First-principles data

Task: estimate the rev-vdW-DF2 result for Co/Si-terminated CoSi(100) with adsorbed Co(PF$_3$)$_3$ (remark: some starts fell apart, so it may be short-lived).
Answer: shortest bond from adsorbate Co to surface Si 2.08 Å, shortest bond from adsorbate Co to surface Co 2.65 Å, shortest bond from adsorbate P to surface Co 2.10 Å, longest Co-P bond length within the adsorbate 2.58 Å and longest F-P bond length within the adsorbate 1.62 Å

Task: estimate the PBEsol ΔSCF on r2SCAN+rVV10 geometries result for a Zr atom (bonded to 4 Cl, and to 2 N of the surface) of intact adsorbed ZrCl4 on clean AlN(10$\bar{1}$0) surface (areal coverage of 1.08 per square nanometer) (remark: not checked against measurements; less sure, as electrons probably drifted into a level that the hole pulls down; less sure for a transition metal in a compound).
Answer: core-level Zr 3d5/2 binding-energy shift (relative to Zr bonded to 4 Cl in gaseous ZrCl4) -2.10 eV

Task: estimate the RPBE//r2SCAN+rVV10 result for the reaction HF(g) → F(surface) + 1/2 H2(g) on initially unpassivated InP(110) with fluorine adsorbed to an areal density of 20.4 atoms/nm² (cell area 1.47 nm²) (remark: r2SCAN+rVV10 missed its lab check on metals; a rebuilt layer, which a real surface needn't reach).
Answer: mean reaction energy (from zero up to this coverage) -0.31 eV

Task: estimate the B3LYP-D4/C-PCM result for the transition state in the aqueous cleavage of the Si-H bond of Si(SiH3)3-H (a cluster model of silicon) by HF with acetic acid (3 further explicit waters, etchant at 1 mol/L, its parts already together, direct path with no adduct; at this point: Si-F forms, Si-H breaks and 5 H transfers).
Answer: Si-H distance (bond to the leaving group) 1.814 Å, magnitude of the imaginary frequency 601 cm-1, Si-F distance (forming bond) 1.792 Å and angle between the forming bond and the bond to the leaving group 178 degrees

Q: What does PBEsol give for polar orthorhombic (Pca21) ZrO2 with Y on 6.25% of the cation sites and compensating vacancies on 1.56% of the O sites ((111) film at -2% biaxial strain, one quasi-random Zr30Y2O63 cell, single domain, axis 1 the long one and 3 along the polarization as counted from fluorite) (remark: not checked against measurements)?
A: The piezoelectric constant d33,f of a clamped film (along its normal) is -3.66 pm/V.

Q: What does r2SCAN give for InTaS$_2$ (P$\bar{6}$m2)?
A: The lattice constant a is 3.312 Å and the lattice constant c is 8.812 Å.

Task: estimate the r2SCAN on HSE06 geometries result for the H-Mg pair (H$_{i}$–Mg$_{Al}$) in α-Al$_2$O$_3$ (charge -1, spin 1/2, about C3 symmetry, nucleus: Al with 6 O at 1.83 to 2.02 Å, 3.65 Å from the atom with the most spin, mean of 3 alike) (remark: this charge is never the stable one).
Answer: quadrupole coupling eQVzz/h of ²⁷Al 2.13 MHz and net spin on the atom (in its Voronoi cell) 0.001 electrons

Q: What does r2SCAN+rVV10 give for w-AlN:B with B at 4.17% of cation sites (film orientation (0001), -2% biaxial strain, single quasi-random Al$_{46}$B$_2$N$_{48}$ supercell, mono-domain) (remark: this method missed its lab check)?
A: The piezoelectric constant d33,f of a clamped film (along its normal) is 2.44 pm/V.